{"compound": "Cu4Pt3Co", "space_group": "P-1, #2", "method": "r²SCAN+rVV10", "density of states within about 0.4 eV of the Fermi level [states/eV per atom]": 0.444, "spin polarisation near the Fermi level [%]": -22.83, "largest spin moment on one atom [μB]": 2.093}
{"compound": "Mo2NbTi", "space_group": "Fm-3m, #225", "method": "MS-PBEl", "density of states within about 0.4 eV of the Fermi level [states/eV per atom]": 1.165}
{"compound": "Ta2HfK3O9", "space_group": "P-3m1, #164", "system": "neutral C in an interstitial position, 45 atoms per supercell", "method": "r²SCAN-L", "remark": "doubtful: the average over energy may be far from the value at the Fermi level itself, and can even change the other way", "density of states within about 0.4 eV of the Fermi level [states/eV per atom]": 0.061}
{"compound": "CoIrW6", "space_group": "Pm-3, #200", "system": "neutral Co on the Ir site, 32 atoms per supercell", "method": "r²SCAN+rVV10", "density of states within about 0.4 eV of the Fermi level [states/eV per atom]": 0.847, "spin polarisation near the Fermi level [%]": -11.77, "net spin moment of the cell [μB]": 11.75, "largest spin moment on one atom [μB]": 1.693}
{"compound": "FeRuP2", "space_group": "Pmc21, #26", "method": "PBEsol", "density of states within about 0.4 eV of the Fermi level [states/eV per atom]": 0.484, "spin polarisation near the Fermi level [%]": -10.53, "shear modulus (Hill average) [GPa]": 123.9, "Young's modulus (Hill average) [GPa]": 316.1, "largest spin moment on one atom [μB]": 0.166, "Poisson's ratio (Hill average)": 0.276}
{"compound": "SnFe3Ta2", "space_group": "P63/mmc, #194", "system": "Ga-for-Sn substitution, 1 out of 6", "method": "r²SCAN+rVV10", "density of states within about 0.4 eV of the Fermi level [states/eV per atom]": 0.746, "spin polarisation near the Fermi level [%]": 44.12, "net spin moment of the cell [μB]": 36.98, "largest spin moment on one atom [μB]": 2.340}
{"compound": "Mo20B11C", "space_group": "C222, #21", "method": "r²SCAN+D3(BJ)-ATM", "density of states within about 0.4 eV of the Fermi level [states/eV per atom]": 0.505}
{"compound": "TiTa2V3C3", "space_group": "P3m1", "system": "Mn substituting for V (site 1 of 3), 1 in 12", "method": "rMS-RPBEl", "density of states within about 0.4 eV of the Fermi level [states/eV per atom]": 0.558, "spin polarisation near the Fermi level [%]": -4.90, "net spin moment of the cell [μB]": 1.931, "largest spin moment on one atom [μB]": 2.393}
{"compound": "ScNi4Cd", "space_group": "F-43m", "system": "Fe substituting for Ni, 1 in 16", "method": "r²SCAN", "density of states within about 0.4 eV of the Fermi level [states/eV per atom]": 0.680, "spin polarisation near the Fermi level [%]": -20.59, "net spin moment of the cell [μB]": 4.946, "largest spin moment on one atom [μB]": 2.912}
{"compound": "YAg8Al4", "space_group": "C2/m", "system": "Li substituting for Ag (12-fold site), 1 in 16", "method": "HSE06", "density of states within about 0.4 eV of the Fermi level [states/eV per atom]": 0.288}
{"compound": "InAg4Au", "space_group": "P-1, #2", "method": "r²SCAN", "density of states within about 0.4 eV of the Fermi level [states/eV per atom]": 0.282}
{"compound": "Ga3Cu4AgY2", "space_group": "C222, #21", "system": "Si-for-Ga substitution (4-fold site), 1 out of 9", "method": "r²SCAN", "density of states within about 0.4 eV of the Fermi level [states/eV per atom]": 0.486}
{"compound": "ordered IrGa0.2Al0.8", "space_group": "P4/mmm, #123", "method": "LDA", "density of states within about 0.4 eV of the Fermi level [states/eV per atom]": 0.394}
{"compound": "β-MoGe2", "space_group": "I4/mmm", "system": "Mn substituting for Mo, 1 in 9", "method": "r²SCAN+rVV10", "density of states within about 0.4 eV of the Fermi level [states/eV per atom]": 0.255, "spin polarisation near the Fermi level [%]": -7.70, "net spin moment of the cell [μB]": 2.778, "largest spin moment on one atom [μB]": 3.140}
{"compound": "211 MAX phase AlNb2C", "method": "BEEF-vdW", "density of states within about 0.4 eV of the Fermi level [states/eV per atom]": 0.383}
{"compound": "Ga3Cu11", "space_group": "Pm, #6", "system": "In-for-Ga substitution (site 1 of 2), 1 out of 6", "method": "rVV10", "density of states within about 0.4 eV of the Fermi level [states/eV per atom]": 0.300}
{"compound": "CoSr2O2Cl2", "space_group": "I4/mmm, #139", "system": "Cu-for-Co substitution, 1 out of 5", "method": "BEEF-vdW", "density of states within about 0.4 eV of the Fermi level [states/eV per atom]": 0.281, "spin polarisation near the Fermi level [%]": -66.04, "net spin moment of the cell [μB]": 9.427, "largest spin moment on one atom [μB]": 2.174}
{"compound": "Nb4O5", "space_group": "P42/nmc, #137", "system": "Mg-for-Nb substitution, 1 out of 16", "method": "r²SCAN", "density of states within about 0.4 eV of the Fermi level [states/eV per atom]": 0.291}
{"compound": "PbMo7Nb4Ti4", "space_group": "Imma, #74", "system": "well-separated dopants", "method": "optB86b-vdW", "density of states within about 0.4 eV of the Fermi level [states/eV per atom]": 0.972}
{"compound": "Mo2WTaSe8", "space_group": "Imm2, #44", "system": "Nb-for-Mo substitution, 1 out of 4", "method": "HSE06+D3(BJ)", "remark": "doubtful: the cells may differ in a second way, such as a distortion that only some of them made, so their differences needn't come from the stated change", "density of states within about 0.4 eV of the Fermi level [states/eV per atom]": 0.290}
{"compound": "RhIr2Cr", "space_group": "P4/mmm, #123", "method": "r²SCAN", "density of states within about 0.4 eV of the Fermi level [states/eV per atom]": 0.784, "spin polarisation near the Fermi level [%]": 31.54, "largest spin moment on one atom [μB]": 2.449}
{"compound": "Al5InN5P", "space_group": "P3m1, #156", "method": "HSE06", "density of states within about 0.4 eV of the Fermi level [states/eV per atom]": 0.037}
{"compound": "AlPd5Ta", "space_group": "P4/mmm, #123", "system": "neutral He in an interstitial position, 28 atoms per supercell", "method": "r²SCAN", "density of states within about 0.4 eV of the Fermi level [states/eV per atom]": 0.446}
{"compound": "FeB-type TiSi", "space_group": "Pnma, #62", "system": "Sb-for-Ti substitution, 1 out of 16", "method": "TM", "density of states within about 0.4 eV of the Fermi level [states/eV per atom]": 0.480}
{"compound": "Mg4Bi3", "space_group": "I-43d", "system": "neutral C interstitial, 28-atom cell", "method": "LDA", "density of states within about 0.4 eV of the Fermi level [states/eV per atom]": 0.290}
{"compound": "Pt9Hf2Sb", "space_group": "P4/mmm, #123", "system": "vanadium-for-Hf substitution, 1 out of 4", "method": "r²SCAN", "density of states within about 0.4 eV of the Fermi level [states/eV per atom]": 0.441, "spin polarisation near the Fermi level [%]": 17.77, "net spin moment of the cell [μB]": 2.126, "largest spin moment on one atom [μB]": 1.977}
{"compound": "Ru6TaTi5", "space_group": "Immm, #71", "method": "PBEsol", "remark": "doubtful: the average over energy may be far from the value at the Fermi level itself, and can even change the other way", "density of states within about 0.4 eV of the Fermi level [states/eV per atom]": 0.461}
{"compound": "AgCo2Sc5", "space_group": "Fmmm, #69", "method": "r²SCAN", "density of states within about 0.4 eV of the Fermi level [states/eV per atom]": 0.947}
{"compound": "Zr2FeSi2", "space_group": "C2/m", "method": "EV93", "density of states within about 0.4 eV of the Fermi level [states/eV per atom]": 0.621}
{"compound": "Ni6GeTe2", "space_group": "I4mm, #107", "system": "Se-for-Te substitution (8-fold site), 1 out of 8", "method": "PBEsol", "density of states within about 0.4 eV of the Fermi level [states/eV per atom]": 0.671}
{"compound": "Bi2CuTi4", "space_group": "C2/c, #15", "system": "neutral missing Bi atom, 28 atoms per supercell", "method": "SOGGA", "density of states within about 0.4 eV of the Fermi level [states/eV per atom]": 1.384}
{"compound": "WTaS3Se", "space_group": "P1, #1", "system": "P-for-Se substitution (next to 2 Ta and 1 W), 1 out of 4", "method": "LDA", "density of states within about 0.4 eV of the Fermi level [states/eV per atom]": 0.496}